Relaxed structures from a DFT study of an adlayer of P(CH3)3 on Al/Cu-terminated θ-CuAl2(101)

They can include metastable forms and reference structures, such as a clean host or a free molecule. Learned potentials proposed many of the starting structures, and made any amorphous part.

A slab (Al48C9Cu24H27P3), relaxed in rev-vdW-DF2 with the first 30 atoms held:
111
Lattice="12.0884 0 0 -3.0221 11.6434 0 0 0 25" pbc="T T F"
Al 3.979 2.763 6
Al 10.023 2.763 6
Al 0.957 6.644 6
Al 7.001 6.644 6
Al -2.065 10.525 6
Al 3.979 10.525 6
Cu 0 1.254 6.348
Cu 6.044 1.254 6.348
Cu 3.022 5.135 6.348
Cu 9.066 5.135 6.348
Cu 0 9.016 6.348
Cu 6.044 9.016 6.348
Al 0.957 3.626 6.696
Al 7.001 3.626 6.696
Al 3.979 7.507 6.696
Al 10.023 7.507 6.696
Al 0.957 11.388 6.696
Al 7.001 11.388 6.696
Al 2.065 1.235 7.896
Al 8.11 1.235 7.896
Al -0.957 5.116 7.896
Al 5.088 5.116 7.896
Al 2.065 8.997 7.896
Al 8.11 8.997 7.896
Cu 3.022 3.607 8.244
Cu 9.066 3.607 8.244
Cu 0 7.488 8.244
Cu 6.044 7.488 8.244
Cu 3.022 11.369 8.244
Cu 9.066 11.369 8.244
Al 5.099 2.107 8.607
Al 11.12 2.085 8.587
Al 2.007 5.926 8.581
Al 8.067 5.948 8.585
Al -0.977 9.845 8.608
Al 5.054 9.86 8.581
Al 3.961 7.46 9.642
Al 10.002 7.463 9.705
Al 0.942 11.395 9.692
Al 0.954 3.566 9.807
Al 7.021 3.575 9.841
Al 7.011 11.328 9.752
Cu 9.046 2.035 10.128
Cu 3.004 2.063 10.121
Cu -0.026 5.878 10.179
Cu 6.034 5.888 10.171
Cu 2.977 9.83 10.162
Cu 9.046 9.81 10.151
Al 0.992 0.494 10.465
Al 7.019 0.498 10.471
Al 4.013 4.353 10.542
Al 10.048 4.366 10.525
Al 0.919 8.246 10.496
Al 7.014 8.251 10.495
Al 11.106 1.969 11.54
Al 2.04 5.859 11.621
Al 8.136 5.92 11.585
Al 5.047 9.741 11.585
Al 5.026 1.957 11.652
Al -1.04 9.778 11.703
Cu 2.997 8.175 11.931
Cu 3.006 0.445 12.004
Cu 9.095 0.402 12.035
Cu 9.053 8.222 12.062
Al 4.761 6.612 12.152
Al -1.202 6.68 12.218
Al 1.638 10.354 12.221
Al 7.686 2.421 12.303
Al 1.684 2.507 12.296
Cu -0.061 4.339 12.27
Cu 6.067 4.367 12.252
Al 7.698 10.27 12.364
H 8.991 4.413 14.339
P -0.689 4.169 14.462
P 5.699 4.557 14.492
H 10.523 1.897 14.603
H 3.483 3.581 14.648
H 3.406 5.358 14.596
P 2.08 10.219 14.64
H 4.465 9.853 14.809
H 4.087 11.585 14.766
H 9.759 5.912 14.915
H 2.378 7.84 14.921
H 0.179 1.942 14.951
C 3.947 4.505 15.032
C 9.769 4.815 15.007
H 5.778 6.929 15.015
C 11.312 2.457 15.129
H 0.675 8.326 15.138
H 4.153 0.737 15.193
H 5.944 2.243 15.169
H 7.385 6.193 15.175
C 3.775 10.619 15.193
H 7.458 3.126 15.438
H 0.539 6.028 15.435
C 6.317 6.044 15.385
C 1.716 8.588 15.38
H -0.048 11.077 15.401
C 6.367 3.19 15.534
H 1.413 4.489 15.636
C 1 11.36 15.579
C 0.426 4.965 15.684
H 9.56 4.525 16.049
H 3.872 4.534 16.131
H 11.093 2.478 16.208
H 3.83 10.655 16.292
H 6.161 5.944 16.471
H 1.852 8.604 16.473
H 6.091 3.336 16.591
H 0.022 4.866 16.704
H 1.224 11.325 16.657

A slab (Al48C9Cu24H27P3), relaxed in rev-vdW-DF2 with the first 30 atoms held:
111
Lattice="12.0884 0 0 -3.0221 11.6434 0 0 0 25" pbc="T T F"
Al 3.979 2.763 6
Al 10.023 2.763 6
Al 0.957 6.644 6
Al 7.001 6.644 6
Al -2.065 10.525 6
Al 3.979 10.525 6
Cu 0 1.254 6.348
Cu 6.044 1.254 6.348
Cu 3.022 5.135 6.348
Cu 9.066 5.135 6.348
Cu 0 9.016 6.348
Cu 6.044 9.016 6.348
Al 0.957 3.626 6.696
Al 7.001 3.626 6.696
Al 3.979 7.507 6.696
Al 10.023 7.507 6.696
Al 0.957 11.388 6.696
Al 7.001 11.388 6.696
Al 2.065 1.235 7.896
Al 8.11 1.235 7.896
Al -0.957 5.116 7.896
Al 5.088 5.116 7.896
Al 2.065 8.997 7.896
Al 8.11 8.997 7.896
Cu 3.022 3.607 8.244
Cu 9.066 3.607 8.244
Cu 0 7.488 8.244
Cu 6.044 7.488 8.244
Cu 3.022 11.369 8.244
Cu 9.066 11.369 8.244
Al 5.059 2.074 8.613
Al 11.097 2.08 8.599
Al 2.054 5.965 8.587
Al 8.118 5.989 8.594
Al -1.003 9.82 8.577
Al 5.041 9.821 8.561
Al 0.942 3.607 9.709
Al 6.989 3.627 9.691
Al 0.97 11.298 9.724
Al 6.988 11.328 9.651
Al 3.997 7.449 9.755
Al 10.04 7.446 9.824
Cu -0.016 5.921 10.119
Cu 6.032 5.932 10.12
Cu 2.997 9.781 10.149
Cu 2.976 2.05 10.163
Cu 9.019 2.069 10.177
Cu 9.05 9.756 10.176
Al 0.947 0.458 10.513
Al 6.986 0.454 10.491
Al 3.969 4.407 10.488
Al 10.046 4.388 10.467
Al 0.976 8.219 10.502
Al 7.042 8.219 10.529
Al 5.007 2.013 11.614
Al 11.09 2 11.617
Al -0.981 9.724 11.605
Al 5.055 9.718 11.602
Al 8.058 5.824 11.652
Al 1.986 5.859 11.667
Cu 9.061 0.401 11.932
Cu 3.054 0.371 11.954
Cu 0.005 4.291 12.019
Cu 6.023 4.335 12.009
Cu 3.037 8.166 12.051
Al 7.604 2.523 12.223
Al 7.748 10.427 12.17
Al 1.669 2.548 12.264
Al -1.337 6.33 12.303
Al 4.704 6.414 12.31
Cu 9.059 8.2 12.253
Al 1.639 10.223 12.332
P 8.725 8.356 14.497
P 7.812 1.991 14.62
H 4.046 4.345 14.557
P 2.289 2.668 14.687
H 6.493 9.313 14.726
H 6.311 0.088 14.84
H 10.152 1.459 14.79
H 6.455 7.538 14.766
H 4.989 11.236 14.756
H 4.264 1.277 14.886
H 2.457 5.072 14.867
H 9.874 3.207 14.964
H 9.137 10.71 14.953
C 3.117 4.234 15.138
H 8.899 6.013 15.12
C 7 8.424 15.128
C 7.323 0.327 15.199
H -1.474 9.732 15.156
C 9.506 2.214 15.262
H -1.637 6.849 15.344
H 2.805 0.397 15.354
C 3.323 1.362 15.448
H 5.765 3.007 15.435
H 0.135 3.478 15.409
H 7.101 4.17 15.402
C 9.533 9.767 15.361
C 9.365 6.94 15.488
H 0.278 1.715 15.657
C 6.831 3.136 15.661
C 0.803 2.676 15.753
H 3.334 4.264 16.217
H 6.981 8.447 16.23
H 7.356 0.266 16.299
H 9.537 2.114 16.358
H 9.357 9.727 16.448
H 3.525 1.579 16.509
H 9.136 7.076 16.557
H 7.01 2.953 16.732
H 1.078 2.84 16.806

A slab (Al48C9Cu24H27P3), relaxed in rev-vdW-DF2 with the first 30 atoms held:
111
Lattice="12.0884 0 0 -3.0221 11.6434 0 0 0 25" pbc="T T F"
Al 3.979 2.763 6
Al 10.023 2.763 6
Al 0.957 6.644 6
Al 7.001 6.644 6
Al -2.065 10.525 6
Al 3.979 10.525 6
Cu 0 1.254 6.348
Cu 6.044 1.254 6.348
Cu 3.022 5.135 6.348
Cu 9.066 5.135 6.348
Cu 0 9.016 6.348
Cu 6.044 9.016 6.348
Al 0.957 3.626 6.696
Al 7.001 3.626 6.696
Al 3.979 7.507 6.696
Al 10.023 7.507 6.696
Al 0.957 11.388 6.696
Al 7.001 11.388 6.696
Al 2.065 1.235 7.896
Al 8.11 1.235 7.896
Al -0.957 5.116 7.896
Al 5.088 5.116 7.896
Al 2.065 8.997 7.896
Al 8.11 8.997 7.896
Cu 3.022 3.607 8.244
Cu 9.066 3.607 8.244
Cu 0 7.488 8.244
Cu 6.044 7.488 8.244
Cu 3.022 11.369 8.244
Cu 9.066 11.369 8.244
Al 5.059 2.074 8.613
Al 11.097 2.08 8.599
Al 2.054 5.966 8.587
Al 8.118 5.988 8.594
Al -1.003 9.82 8.577
Al 5.042 9.821 8.561
Al 0.942 3.607 9.709
Al 6.989 3.628 9.691
Al 0.971 11.298 9.723
Al 6.988 11.328 9.651
Al 3.998 7.449 9.755
Al 10.04 7.446 9.823
Cu -0.015 5.921 10.119
Cu 6.032 5.933 10.119
Cu 2.997 9.781 10.149
Cu 2.975 2.05 10.163
Cu 9.019 2.069 10.177
Cu 9.05 9.756 10.176
Al 0.947 0.458 10.512
Al 6.985 0.453 10.49
Al 3.969 4.407 10.488
Al 10.046 4.388 10.468
Al 0.977 8.219 10.502
Al 7.041 8.22 10.529
Al 5.007 2.014 11.613
Al 11.088 1.999 11.617
Al -0.981 9.723 11.606
Al 5.056 9.719 11.602
Al 8.058 5.824 11.65
Al 1.986 5.859 11.667
Cu 9.06 0.401 11.931
Cu 3.055 0.37 11.952
Cu 0.005 4.291 12.02
Cu 6.022 4.336 12.008
Cu 3.038 8.167 12.052
Al 7.603 2.523 12.222
Al 7.753 10.433 12.171
Al 1.664 2.545 12.262
Al -1.334 6.334 12.302
Al 4.703 6.413 12.311
Cu 9.057 8.2 12.253
Al 1.64 10.223 12.332
H 4.045 4.325 14.546
P 8.718 8.35 14.496
P 7.818 2.007 14.62
P 2.287 2.65 14.686
H 6.503 9.344 14.731
H 10.165 1.508 14.78
H 6.434 7.57 14.761
H 5.027 11.255 14.762
H 6.342 0.085 14.853
H 4.261 1.256 14.881
H 2.459 5.053 14.866
H 9.865 3.253 14.95
H 9.17 10.695 14.961
C 3.119 4.215 15.132
H 8.859 6.001 15.102
C 6.995 8.444 15.128
C 7.353 0.338 15.207
H -1.459 9.691 15.161
C 9.511 2.255 15.253
H -1.669 6.817 15.343
H 2.802 0.378 15.353
C 3.322 1.342 15.444
H 5.759 2.988 15.447
H 0.135 3.461 15.415
H 7.069 4.179 15.391
C 9.549 9.744 15.366
C 9.333 6.92 15.48
H 0.281 1.699 15.667
C 6.824 3.141 15.661
C 0.805 2.66 15.758
H 3.344 4.245 16.21
H 6.977 8.461 16.229
H 7.393 0.281 16.306
H 9.549 2.159 16.35
H 3.527 1.561 16.505
H 9.098 7.05 16.549
H 9.372 9.703 16.453
H 7.017 2.97 16.732
H 1.085 2.827 16.81

A slab (Al48C12Cu24H36P4), relaxed in rev-vdW-DF2 with the first 30 atoms held:
124
Lattice="12.0884 0 0 -3.0221 11.6434 0 0 0 25" pbc="T T F"
Al 3.979 2.763 6
Al 10.023 2.763 6
Al 0.957 6.644 6
Al 7.001 6.644 6
Al -2.065 10.525 6
Al 3.979 10.525 6
Cu 0 1.254 6.348
Cu 6.044 1.254 6.348
Cu 3.022 5.135 6.348
Cu 9.066 5.135 6.348
Cu 0 9.016 6.348
Cu 6.044 9.016 6.348
Al 0.957 3.626 6.696
Al 7.001 3.626 6.696
Al 3.979 7.507 6.696
Al 10.023 7.507 6.696
Al 0.957 11.388 6.696
Al 7.001 11.388 6.696
Al 2.065 1.235 7.896
Al 8.11 1.235 7.896
Al -0.957 5.116 7.896
Al 5.088 5.116 7.896
Al 2.065 8.997 7.896
Al 8.11 8.997 7.896
Cu 3.022 3.607 8.244
Cu 9.066 3.607 8.244
Cu 0 7.488 8.244
Cu 6.044 7.488 8.244
Cu 3.022 11.369 8.244
Cu 9.066 11.369 8.244
Al 5.096 2.099 8.603
Al 11.142 2.1 8.603
Al 2.013 5.938 8.569
Al 8.057 5.938 8.569
Al -0.987 9.845 8.6
Al 5.056 9.844 8.6
Al 3.957 7.457 9.669
Al 10.001 7.457 9.667
Al 0.947 11.375 9.704
Al 6.99 11.375 9.7
Al 0.978 3.575 9.83
Al 7.02 3.575 9.826
Cu 3.011 2.053 10.12
Cu 9.056 2.054 10.117
Cu -0.01 5.884 10.177
Cu 6.034 5.884 10.175
Cu 2.985 9.834 10.17
Cu 9.03 9.833 10.167
Al 0.976 0.509 10.458
Al 7.019 0.51 10.457
Al 4.022 4.349 10.539
Al 10.067 4.349 10.538
Al 0.95 8.242 10.499
Al 6.994 8.243 10.498
Al 5.027 1.958 11.644
Al 11.071 1.959 11.642
Al 2.076 5.892 11.59
Al 8.118 5.891 11.589
Al -0.988 9.762 11.611
Al 5.058 9.764 11.609
Cu 3.018 0.423 12.004
Cu 9.061 0.424 11.998
Cu 3.008 8.208 11.978
Cu 9.05 8.208 11.977
Al -1.294 6.604 12.166
Al 4.756 6.607 12.168
Al 1.649 2.436 12.295
Al 7.696 2.44 12.288
Cu 0.019 4.358 12.26
Cu 6.062 4.357 12.257
Al 1.677 10.363 12.282
Al 7.729 10.373 12.272
P -0.382 4.483 14.497
P 5.665 4.472 14.492
H 3.323 5.113 14.547
H 9.352 5.073 14.533
H 1.409 0.04 14.631
H 7.414 0.103 14.597
H 3.52 3.348 14.565
H 9.583 3.313 14.564
H -1.402 9.925 14.739
H 4.669 9.998 14.709
P 2.308 10.49 14.713
P 8.346 10.509 14.698
H 10.482 1.097 15.043
C 3.908 4.29 14.987
C 9.951 4.265 14.983
H -0.482 6.85 15.047
H 4.311 1.022 15.078
H 0.318 2.223 15.096
H 6.254 2.184 15.081
H 5.624 6.834 15.059
C -1.986 10.774 15.128
C 4.06 10.827 15.105
H 2.574 8.141 15.183
H 8.506 8.156 15.188
H 7.242 6.131 15.309
H 1.151 6.184 15.306
C 0.078 5.991 15.446
C 6.439 3.165 15.536
C 6.165 5.96 15.451
H 6.869 8.772 15.529
C 10.493 0.175 15.639
C 0.427 3.212 15.56
H 7.525 3.32 15.568
H 1.5 3.431 15.629
H 0.928 8.695 15.587
C 7.941 8.989 15.632
C 4.419 0.111 15.683
C 1.994 8.951 15.652
H 6.429 11.511 15.79
H 0.389 11.378 15.897
H 3.798 4.288 16.085
H 9.833 4.268 16.079
H -1.871 10.849 16.222
H 4.194 10.912 16.196
H 5.948 5.836 16.525
H -0.139 5.869 16.52
H 4.934 0.337 16.63
H 10.97 0.354 16.615
H -0.013 3.207 16.57
H 6.032 3.189 16.561
H 2.283 9.064 16.709
H 8.195 9.096 16.698

A slab (Al48C12Cu24H36P4), relaxed in rev-vdW-DF2 with the first 30 atoms held:
124
Lattice="12.0884 0 0 -3.0221 11.6434 0 0 0 25" pbc="T T F"
Al 3.979 2.763 6
Al 10.023 2.763 6
Al 0.957 6.644 6
Al 7.001 6.644 6
Al -2.065 10.525 6
Al 3.979 10.525 6
Cu 0 1.254 6.348
Cu 6.044 1.254 6.348
Cu 3.022 5.135 6.348
Cu 9.066 5.135 6.348
Cu 0 9.016 6.348
Cu 6.044 9.016 6.348
Al 0.957 3.626 6.696
Al 7.001 3.626 6.696
Al 3.979 7.507 6.696
Al 10.023 7.507 6.696
Al 0.957 11.388 6.696
Al 7.001 11.388 6.696
Al 2.065 1.235 7.896
Al 8.11 1.235 7.896
Al -0.957 5.116 7.896
Al 5.088 5.116 7.896
Al 2.065 8.997 7.896
Al 8.11 8.997 7.896
Cu 3.022 3.607 8.244
Cu 9.066 3.607 8.244
Cu 0 7.488 8.244
Cu 6.044 7.488 8.244
Cu 3.022 11.369 8.244
Cu 9.066 11.369 8.244
Al 5.095 2.099 8.602
Al 11.141 2.1 8.602
Al 2.012 5.936 8.57
Al 8.056 5.937 8.57
Al -0.988 9.843 8.6
Al 5.054 9.842 8.6
Al 3.959 7.453 9.67
Al 10.003 7.453 9.669
Al 0.946 11.375 9.701
Al 6.989 11.375 9.697
Al 0.977 3.575 9.829
Al 7.02 3.575 9.825
Cu 3.009 2.052 10.119
Cu 9.054 2.053 10.117
Cu -0.012 5.881 10.18
Cu 6.031 5.881 10.178
Cu 2.983 9.831 10.169
Cu 9.028 9.83 10.166
Al 0.975 0.507 10.456
Al 7.019 0.508 10.455
Al 4.02 4.347 10.54
Al 10.064 4.347 10.539
Al 0.95 8.237 10.499
Al 6.994 8.238 10.498
Al 5.025 1.951 11.641
Al 11.069 1.953 11.64
Al 2.072 5.887 11.595
Al 8.114 5.886 11.595
Al -0.991 9.761 11.607
Al 5.055 9.762 11.606
Cu 3.015 0.422 12.003
Cu 9.058 0.422 11.998
Cu 3.01 8.203 11.974
Cu 9.052 8.203 11.973
Al -1.297 6.594 12.174
Al 4.754 6.599 12.176
Al 1.644 2.431 12.291
Al 7.69 2.434 12.286
Cu 0.014 4.351 12.264
Cu 6.057 4.351 12.261
Al 1.667 10.355 12.274
Al 7.721 10.367 12.264
H 3.502 3.294 14.544
H 9.563 3.262 14.541
P -0.404 4.44 14.5
P 5.642 4.432 14.496
H 9.328 5.021 14.525
H 3.295 5.058 14.538
H 7.393 0.031 14.605
H -1.637 11.639 14.63
H -1.426 9.88 14.732
H 4.628 9.922 14.706
P 2.274 10.442 14.706
P 8.322 10.463 14.691
C 3.882 4.235 14.975
C 9.926 4.211 14.971
H 4.302 0.982 15.088
H 10.484 1.055 15.071
H 6.243 2.138 15.052
H 0.307 2.172 15.064
H -0.513 6.795 15.091
H 5.581 6.783 15.101
H 2.508 8.085 15.147
H 8.484 8.105 15.148
C -2.011 10.727 15.123
C 4.029 10.755 15.106
H 1.117 6.126 15.359
H 7.202 6.086 15.356
C 6.415 3.112 15.526
C 0.401 3.153 15.549
C 0.043 5.93 15.481
C 6.125 5.906 15.484
H 0.866 8.654 15.542
H 6.846 8.714 15.495
C 10.468 0.118 15.645
H 7.499 3.276 15.573
H 1.471 3.38 15.636
C 1.934 8.896 15.621
C 7.917 8.931 15.603
C 4.396 0.064 15.685
H 6.396 11.469 15.764
H 0.361 11.341 15.89
H 3.765 4.224 16.072
H 9.801 4.204 16.067
H -1.896 10.798 16.218
H 4.162 10.832 16.198
H 5.997 3.115 16.547
H 4.909 0.274 16.636
H 10.927 0.267 16.635
H -0.052 3.125 16.553
H -0.187 5.789 16.55
H 5.898 5.763 16.553
H 2.213 8.991 16.683
H 8.169 9.023 16.672

A slab (Al48C12Cu24H36P4), relaxed in rev-vdW-DF2 with the first 30 atoms held:
124
Lattice="12.0884 0 0 -3.0221 11.6434 0 0 0 25" pbc="T T F"
Al 3.979 2.763 6
Al 10.023 2.763 6
Al 0.957 6.644 6
Al 7.001 6.644 6
Al -2.065 10.525 6
Al 3.979 10.525 6
Cu 0 1.254 6.348
Cu 6.044 1.254 6.348
Cu 3.022 5.135 6.348
Cu 9.066 5.135 6.348
Cu 0 9.016 6.348
Cu 6.044 9.016 6.348
Al 0.957 3.626 6.696
Al 7.001 3.626 6.696
Al 3.979 7.507 6.696
Al 10.023 7.507 6.696
Al 0.957 11.388 6.696
Al 7.001 11.388 6.696
Al 2.065 1.235 7.896
Al 8.11 1.235 7.896
Al -0.957 5.116 7.896
Al 5.088 5.116 7.896
Al 2.065 8.997 7.896
Al 8.11 8.997 7.896
Cu 3.022 3.607 8.244
Cu 9.066 3.607 8.244
Cu 0 7.488 8.244
Cu 6.044 7.488 8.244
Cu 3.022 11.369 8.244
Cu 9.066 11.369 8.244
Al 5.076 2.102 8.583
Al 11.139 2.106 8.602
Al 8.05 5.928 8.58
Al 2.024 5.955 8.596
Al -1.014 9.84 8.569
Al 5.049 9.832 8.596
Al 0.916 11.377 9.639
Al 3.966 7.459 9.713
Al 10.004 7.455 9.669
Al 6.988 11.377 9.692
Al 0.971 3.585 9.827
Al 6.995 3.579 9.803
Cu 2.994 2.059 10.137
Cu 9.048 2.057 10.103
Cu -0.006 5.893 10.184
Cu 6.015 5.89 10.186
Cu 3.003 9.77 10.171
Cu 9.026 9.829 10.163
Al 0.96 0.512 10.463
Al 7.012 0.483 10.453
Al 4 4.373 10.535
Al 10.055 4.366 10.537
Al 0.988 8.247 10.518
Al 7.001 8.231 10.496
Al 5.034 1.951 11.579
Al 11.055 1.966 11.633
Al 2.074 5.934 11.63
Al 8.099 5.884 11.604
Al -0.989 9.761 11.581
Al 5.088 9.773 11.579
Cu 9.062 0.43 11.984
Cu 2.963 0.457 12.047
Cu 9.048 8.204 11.971
Al 1.675 10.509 12.099
Al 7.705 2.448 12.241
Cu 6.039 4.322 12.246
Al -1.285 6.623 12.171
Al 4.753 6.598 12.196
Al 1.605 2.464 12.299
Cu -0.003 4.383 12.275
Cu 2.984 8.328 12.329
Al 7.735 10.384 12.259
H 9.23 4.792 14.396
H 3.57 11.301 14.394
H 9.61 3.064 14.498
P 5.618 4.2 14.469
P -0.471 4.442 14.511
H 3.343 5.091 14.49
P 2.833 8.973 14.535
H 3.385 3.318 14.555
H 4.914 10.198 14.704
P 8.275 10.452 14.691
H -1.644 11.55 14.702
H -1.509 9.785 14.789
H 5.565 1.809 14.894
C 9.87 4.054 14.905
H 0.893 10.387 14.943
C 3.85 4.234 14.955
C 3.873 10.42 14.98
H 10.693 1.099 15.147
H 0.489 2.27 15.108
H 6.277 6.451 15.111
H -0.908 6.754 15.142
H 8.307 8.076 15.12
H 0.487 8.667 15.135
H 7.181 2.473 15.242
C -2.065 10.649 15.177
C 6.101 2.654 15.351
H 0.806 6.324 15.368
H 6.692 8.764 15.421
C 1.246 9.43 15.353
H 9.349 0.009 15.517
C -0.225 5.972 15.507
H 4.482 7.452 15.465
C 10.436 0.138 15.61
C 0.415 3.248 15.604
H 7.476 5.25 15.628
C 6.4 5.458 15.563
C 7.769 8.926 15.567
H 1.437 3.611 15.774
H 2.839 6.856 15.77
C 3.471 7.754 15.763
H 9.688 4.074 15.993
H 3.736 4.263 16.052
H 3.803 10.642 16.058
H -1.959 10.704 16.273
H 5.838 2.723 16.419
H 1.382 9.519 16.443
H -0.101 3.146 16.572
H 5.966 5.446 16.576
H -0.411 5.784 16.577
H 7.987 8.992 16.645
H 10.726 0.142 16.673
H 3.491 8.19 16.775

A slab (Al48C12Cu24H36P4), relaxed in rev-vdW-DF2 with the first 30 atoms held:
124
Lattice="12.0884 0 0 -3.0221 11.6434 0 0 0 25" pbc="T T F"
Al 3.979 2.763 6
Al 10.023 2.763 6
Al 0.957 6.644 6
Al 7.001 6.644 6
Al -2.065 10.525 6
Al 3.979 10.525 6
Cu 0 1.254 6.348
Cu 6.044 1.254 6.348
Cu 3.022 5.135 6.348
Cu 9.066 5.135 6.348
Cu 0 9.016 6.348
Cu 6.044 9.016 6.348
Al 0.957 3.626 6.696
Al 7.001 3.626 6.696
Al 3.979 7.507 6.696
Al 10.023 7.507 6.696
Al 0.957 11.388 6.696
Al 7.001 11.388 6.696
Al 2.065 1.235 7.896
Al 8.11 1.235 7.896
Al -0.957 5.116 7.896
Al 5.088 5.116 7.896
Al 2.065 8.997 7.896
Al 8.11 8.997 7.896
Cu 3.022 3.607 8.244
Cu 9.066 3.607 8.244
Cu 0 7.488 8.244
Cu 6.044 7.488 8.244
Cu 3.022 11.369 8.244
Cu 9.066 11.369 8.244
Al -1.02 9.818 8.531
Al 5.025 9.818 8.531
Al 5.053 2.085 8.599
Al 11.097 2.084 8.6
Al 2.085 5.99 8.602
Al 8.129 5.989 8.602
Al 0.949 3.613 9.702
Al 6.993 3.613 9.703
Al 0.941 11.327 9.651
Al 6.986 11.327 9.652
Al 4.025 7.452 9.848
Al 10.069 7.452 9.847
Cu 0.003 5.92 10.133
Cu 6.047 5.92 10.133
Cu 2.967 2.063 10.169
Cu 9.011 2.063 10.169
Cu 3.008 9.763 10.165
Cu 9.052 9.763 10.165
Al 0.917 0.467 10.488
Al 6.961 0.466 10.488
Al 3.998 4.382 10.456
Al 10.042 4.381 10.455
Al 1.05 8.175 10.536
Al 7.094 8.175 10.536
Al -0.924 9.759 11.45
Al 5.12 9.759 11.45
Al 4.996 1.998 11.636
Al 11.041 1.997 11.636
Al 2.008 5.835 11.678
Al 8.052 5.835 11.678
Cu 3.02 0.399 11.935
Cu 9.065 0.4 11.936
Cu 0.015 4.278 12.021
Cu 6.059 4.279 12.021
Al 1.629 10.322 12.16
Al 7.673 10.321 12.161
Al 1.571 2.464 12.257
Al 7.613 2.462 12.259
Al -1.406 6.23 12.32
Al 4.638 6.23 12.323
Cu 3.132 8.255 12.272
Cu 9.176 8.254 12.273
H 9.961 3.947 14.475
H 3.879 3.985 14.504
P 3.575 8.724 14.465
P 9.625 8.72 14.465
H -0.118 9.385 14.466
H 5.912 9.421 14.473
H -2.555 11.149 14.54
H 3.455 11.153 14.558
P 2.056 2.388 14.703
P 8.103 2.396 14.704
H -0.312 7.633 14.706
H 5.741 7.664 14.694
H 2.316 4.766 14.817
H 8.421 4.768 14.787
H 4.01 0.994 14.902
H 10.022 0.956 14.909
C -0.705 8.62 14.999
C 5.335 8.643 14.998
C 2.957 3.921 15.106
C 9.043 3.912 15.083
C 3.095 10.343 15.211
C 9.165 10.348 15.201
H 8.07 10.429 15.25
H 1.999 10.411 15.258
H 2.563 0.119 15.431
H -0.041 3.328 15.431
H 6.024 3.384 15.422
H 8.558 0.126 15.463
C 3.082 1.085 15.484
C 9.102 1.079 15.497
H 3.33 6.58 15.548
H 1.763 7.428 15.48
H 7.796 7.452 15.487
H 9.352 6.584 15.562
H 0.005 1.57 15.738
C 2.836 7.552 15.676
C 8.871 7.563 15.682
H 6.048 1.632 15.77
C 0.586 2.5 15.793
C 6.641 2.556 15.799
H -0.61 8.755 16.089
H 5.429 8.768 16.09
H 3.195 3.973 16.181
H 9.288 3.971 16.156
H -2.499 10.463 16.213
H 3.515 10.455 16.225
H 3.307 1.334 16.534
H 9.341 1.338 16.541
H 2.99 7.905 16.708
H 9.028 7.922 16.712
H 0.885 2.685 16.836
H 6.949 2.761 16.836
